Simulation summary

According to PET-OMat-S (machine-learned potential), PbZn4SeTe4 (R3m) (remark: without LO-TO splitting) has a highest phonon wavenumber at q = 0 (without LO–TO splitting) of 192 cm^-1.

According to HSE06, Ba2Sr2P2O (I4/mmm) (+2% biaxial strain in the (001) plane) has an out-of-plane strain normal to (001) of -1.018 %.

According to HSE06, FeNi5 (Cmmm) has a magnetic moment per atom of 1.25 Bohr magnetons per atom.

At the LDA level, full-Heusler TiFe2Sn (remark: without LO-TO splitting) shows a highest phonon wavenumber at q = 0 (without LO–TO splitting) of 275 cm^-1.

According to PET-OMat-S (machine-learned potential), K2CdGeSe4 (I-42m) has a bulk modulus B0 of 20 GPa.

According to HSE06, Zr4CO3 (Pm-3m) (remark: doubtful: the cell and its end members may not have kept one structure) has a ΔH_mix relative to ZrC (Fm-3m) and ZrO (Fm-3m) of -98.58 meV per atom.

According to LDA, PtZn3 (Pmm2) has a S-wave velocity of the polycrystalline material of 2.338 km/s and a θD from the mean sound velocity of 330.9 K.

According to HSE06, NiAl4Si (P4/mmm) (remark: doubtful; without LO-TO splitting) has a highest phonon wavenumber at q = 0 (without LO–TO splitting) of 350 cm^-1.

According to PBEsol, K3Al2GaSb3H3 (Cm) has an E_f of -0.32 eV/atom.

At the vdW-DF3-opt1 level, Sr2Ge4Sb3As (Cm) (remark: doubtful: it includes the strain energy of another functional's geometry) shows an E_f of -0.36 eV/atom.

At the WC level, Hf2GaSb3 (P-4m2) (at 4.5 GPa) shows a V/N of 20.8 A^3/atom.

According to MACE-MPA-0 (machine-learned potential), TaPt (Pmma) (+2% axial strain along [001] at fixed cross-section) (remark: without LO-TO splitting) has a highest phonon wavenumber at q = 0 (without LO–TO splitting) of 132 cm^-1.

According to LDA, Zr3AgAl3Si2 (P-62m) has a V/N of 16.7 A^3/atom.

According to HSE06+D3(BJ), 1T-SiTe2 (P-3m1) (+2% uniaxial strain along [11-20], other dimensions held) has an avg. Fermi velocity vF of 5.000 10⁵ m/s, an energy relative to the unstrained structure of 2.432 meV per atom and a σ_uniaxial (tensile > 0) of 1.722 GPa.

At the r²SCAN level, BTO (Amm2) (sheared by +2.25% between the [100] and [001] axes) shows a calculated band gap Eg of 2.78 eV. In the lab, unstrained BaTiO3 (tetragonal, P4mm) shows a band gap of 3.3 eV.

At the r²SCAN level, Ti2NbAl9 (P-3m1) shows a calculated band gap Eg of 0.00 eV.

At the r²SCAN level, Cu2ZnSiS2Te2 (C2) (remark: without LO-TO splitting) shows a highest phonon wavenumber at q = 0 (without LO–TO splitting) of 458 cm^-1.

At the optPBE-vdW level, BaAuAgSn2 (F222) shows a calculated band gap Eg of 0.00 eV.

At the PBEsol level, Ba3Sn2O7 (Cmmm) (remark: without LO-TO splitting) shows a highest phonon wavenumber at q = 0 (without LO–TO splitting) of 680 cm^-1.

At the PET-MAD-S 1.6+D3(BJ) (machine-learned potential) level, lithium nitride (Pm-3m) (+1.5% uniaxial strain parallel to [001]) shows an energy relative to the unstrained structure of 1.164 meV per atom and a σ_uniaxial (tensile > 0) of 1.719 GPa.

According to PBEsol, ScAgSn (Imm2) (using the ScAgGa cell parameters) has an electronic density of states near the Fermi level (within about 0.4 eV) of 0.531 states/eV per atom and a maximum zone-centre phonon frequency ω_max of the modelled cell of 273.6 cm^-1.

At the PBEsol level, LuSc2Ga2N5 (R-3m) shows an E_f of -1.25 eV/atom.

At the LDA level, silicon disulfide (Pna21) shows an energy difference ΔE with respect to the I-42d phase of 23.48 meV per atom.

At the PBEsol level, TiNiP (P-6m2) shows a lowest Γ-point phonon frequency excluding acoustic modes (imaginary reported as negative) of 128.6 cm^-1.

At the HSE06 level, K2Na2SiO4 (C2/m) shows an E_f of -1.53 eV/atom.

At the LDA level, Ir2AuZn3 (Cmmm) shows a calculated band gap Eg of 0.00 eV.

According to PBEsol, Hf3ZnAl3Si2 (P-62m) has an electron-phonon resistivity at 300 K of 75.0 μΩ cm.

At the PBEsol level, Rb2Li2SrP2 (R-3m) shows a V/N of 32.2 A^3/atom.

According to r²SCAN+D3(BJ)-ATM, Zr4InO2S (P-6m2) has a calculated band gap Eg of 0.00 eV.

According to PBEsol, L12 Fe3Ga (remark: without LO-TO splitting) has a highest phonon wavenumber at q = 0 (without LO–TO splitting) of 301 cm^-1.

According to r²SCAN, Al2LaInSi (I4mm) has a D_calc of 5.120 g/cm³, a mean nearest-neighbor separation of 2.755 Å, a cell length a of 4.369 Å, a c lattice constant of 11.41 Å and a mean Al-site bond distance (CN = 8) of 2.870 Å.

According to PBEsol, Si2CGe (Pmm2) (-1.5% uniaxial strain along [010]) (remark: doubtful: the k-mesh, or the interpolation on it, may be too coarse) has an electron-phonon interaction constant lambda of 0.418 and an average distance an electron travels between collisions at room temperature of 10.45 nm.